Simulation summary

Interstitial As in zinc-blende GaAs [F-43m] (charge 0, spin 1/2, about Cs symmetry) was studied in DD-PBE0 on HSE06 geometries, where its N↑ − N↓ summed over all As atoms equals 0.82 electrons and its N↑ − N↓ summed over all Ga atoms equals 0.18 electrons.